reaction RhO(EtCp)* → RhO* + (EtCp)* on Rh(111) by optB88-vdW//rev-vdW-DF2 (remark: the same calculation in rev-vdW-DF2 missed its lab check; DFT didn't follow the whole path) -> transition-state energy relative to the adsorbed reactant 0.94 eV
the reaction Ru(CH2CHCHCH2)(PhEt)* → Ru(cyclo[C(CHCH3)CHCHCHCHCH])(CH2CHCHCH2)* + H* on Ru(0001) precovered with 7.5 H per nm², 1.59 nm² cell, PhEt: ethylbenzene by RPBE//rev-vdW-DF2 -> transition-state energy relative to the adsorbed reactant 0.59 eV, transition-state energy referenced to the vapor-phase reactant 0.35 eV, coverage-induced shift of the transition-state energy from its clean-surface value, both relative to the gas phase 0.19 eV
MoOF2* dissociation to MoF2* + O* at the (321) surface of molybdenum by optB88-vdW//rev-vdW-DF2 (remark: the same calculation in rev-vdW-DF2 missed its lab check) -> transition-state energy relative to the adsorbed reactant 0.52 eV
CCHCHCHC(ads) → CCHCHCC(ads) + H(ads) on IrAl(110) with mixed Al/Ir termination by optB88-vdW//rev-vdW-DF2 (remark: the same calculation in rev-vdW-DF2 missed its lab check) -> transition-state energy relative to the adsorbed reactant 1.97 eV
dissociative splitting of I2(ads) to 2 I(ads) over Si-terminated CoSi2 (111) by RPBE//rev-vdW-DF2 (remark: the path may rise further; only an estimate, as no saddle converged) -> transition-state energy relative to the adsorbed reactant 0.01 eV, transition-state energy referenced to the vapor-phase reactant -0.54 eV
the reaction Ta(NH2)Br2* → TaBr2* + NH2* on N-terminated ε-TaN(10-11) by rev-vdW-DF2 (remark: this method missed its lab check) -> transition-state energy relative to the adsorbed reactant 0.74 eV
AlH3(N(CH3)3)* → AlH3* + N(CH3)3* on the Ir(111) surface by optB88-vdW//rev-vdW-DF2 (remark: the same calculation in rev-vdW-DF2 missed its lab check; it probably has a faster way to split; only an estimate, as no saddle converged) -> transition-state energy relative to the adsorbed reactant 1.77 eV, transition-state energy referenced to the vapor-phase reactant -2.50 eV
reaction Ti(CH3NCH2)(N(CH3)2)* → Ti(N(CH3)2)* + CH3NCH2* on Si/Ti-terminated C54-TiSi2(131) (axes a < b < c) by rev-vdW-DF2 (remark: this method missed its lab check; the barrier may be too low, as DFT didn't follow the whole path) -> transition-state energy relative to the adsorbed reactant 1.59 eV
the reaction AlFI2* → AlFI* + I* on Al/Rh-terminated RhAl(110) by RPBE//rev-vdW-DF2 (remark: a bond is so stretched that an adsorbate may be little more than its pieces) -> transition-state energy relative to the adsorbed reactant 0.14 eV
reaction Al(acac)(CH3)* → Al(acac)* + CH3* on Al-terminated RuAl(100), acac: acetylacetonate by rev-vdW-DF2 (remark: this method missed its lab check) -> transition-state energy relative to the adsorbed reactant 1.64 eV
AlBrCl3(ads) → AlBrCl2(ads) + Cl(ads) on Al3Sc(111) with mixed Al/Sc termination by rev-vdW-DF2 (remark: this method missed its lab check) -> transition-state energy relative to the adsorbed reactant 0.28 eV
the reaction CH3NHCH* → CH3NHC* + H* on Co(0001) by optB88-vdW//rev-vdW-DF2 (remark: the same calculation in rev-vdW-DF2 missed its lab check) -> transition-state energy relative to the adsorbed reactant 0.16 eV
reaction Ni(tmeda)* → Ni(CH3N(CH3)CH2CHN(CH3)CH3)* + H* on Ni-terminated δ-Ni2Si(100) (axes b < a < c), tmeda: tetramethylethylenediamine by r2SCAN+rVV10//rev-vdW-DF2 (remark: the same calculation in rev-vdW-DF2 missed its lab check; the barrier may be too low, as DFT didn't follow the whole path) -> transition-state energy relative to the adsorbed reactant 1.13 eV
the reaction Ni(CO)4* → Ni(CO)3* + CO* on Al/Ni-terminated NiAl(110) precovered with 22.4 Ni per nm², 0.94 nm² cell by r2SCAN+rVV10//rev-vdW-DF2 (remark: the same calculation in rev-vdW-DF2 missed its lab check on clean surfaces' barriers; the surface itself rearranges; may include the slab's own magnetism; an adsorbed state may be short-lived; it may split as it lands) -> transition-state energy relative to the adsorbed reactant 0.15 eV